Computed values

adsorbed CHCHCC on the Al/Cu-terminated (001) facet of the η2 phase of CuAl (lattice parameters a > c > b) by rev-vdW-DF2 => shortest bond from adsorbate C to surface Al 2.00 Å, longest C-C bond length within the adsorbate 1.42 Å, C-H bond length within the adsorbate 1.10 Å
CH3CH(CH3)NCHCH on Al-terminated Ni2Al3(10-11) by rev-vdW-DF2 => shortest bond from adsorbate C to surface Al 2.06 Å, shortest bond from adsorbate N to surface Al 1.94 Å, longest C-C bond length within the adsorbate 1.53 Å, longest C-N bond length within the adsorbate 1.49 Å
CH2NH2 on Al-terminated NiAl(100) by rev-vdW-DF2 => shortest bond from adsorbate C to surface Al 2.04 Å, shortest bond from adsorbate N to surface Al 2.02 Å, C-H bond length within the adsorbate 1.10 Å, C-N bond length within the adsorbate 1.53 Å, N-H bond length within the adsorbate 1.03 Å